Computed values

YAu in Cmcm, (100) surface, 11.1 Å film by DFT (PBEsol) -> surface energy 1.26 J/m²
Fe6Ge2P in P-62m, (10-10) surface, 21.8 Å film by DFT (PBEsol) -> surface energy 2.02 J/m²
Ge3Ru4Ti (100) in I4/mmm, film thickness 10.6 Å by r2SCAN+SOC (remark: doubtful: it includes the strain energy of another functional's geometry) -> surface energy 1.62 J/m²
Hf2PSe (11-20) in R3m, film thickness 3.6 Å by r2SCAN meta-GGA -> surface energy 1.15 J/m²
Pt2Si2Zn (110) in C2/m, film thickness 4.1 Å by N12 (remark: doubtful: it includes the strain energy of another functional's geometry) -> surface energy 1.47 J/m²
Hf2ZrC3 in I4/mmm, (110) surface, 9.3 Å film by MACE-MPA-0 (machine-learned potential) -> surface energy 2.03 J/m²
Br6Cs2MnSr (10-10) in P-3m1, film thickness 20.0 Å by DFT (PBEsol) -> surface energy 0.07 J/m²
GaRu2W (110) in P4/mmm, film thickness 8.4 Å by WC (remark: doubtful: it includes the strain energy of another functional's geometry) -> surface energy 2.43 J/m²
K2IrCl2Br4 in C2/m, (001) surface, 11.7 Å film by r2SCAN meta-GGA -> surface energy 0.09 J/m²
Mo4Nb5 (10-10) in P-3m1, film thickness 7.8 Å by DFT (PBEsol) -> surface energy 3.08 J/m²
BaIn6Pt4 (001) in I-42m, film thickness 14.9 Å by HSE12 (remark: doubtful: it includes the strain energy of another functional's geometry) -> surface energy 1.18 J/m²
ordered Mg0.4Cd0.6S0.8Te0.2 (11-20) in R3m, film thickness 6.3 Å by HISS (remark: doubtful: it includes the strain energy of another functional's geometry) -> surface energy 0.45 J/m²
ordered Ga0.2Al0.8P0.8As0.2 (010) in Cm, film thickness 3.9 Å by HSE06 hybrid DFT -> surface energy 0.72 J/m²
Pd8SbTe2 (100) in C2/m, film thickness 7.1 Å by optPBE-vdW (remark: doubtful: it includes the strain energy of another functional's geometry) -> surface energy 0.59 J/m²
Al2B2Fe3 (110) in Cmmm, film thickness 8.5 Å by DFT (PBEsol) -> surface energy 3.21 J/m²
Y3RuNi2 in P4/mmm, (101) surface, 12.7 Å film by DFT (PBEsol) -> surface energy 1.79 J/m²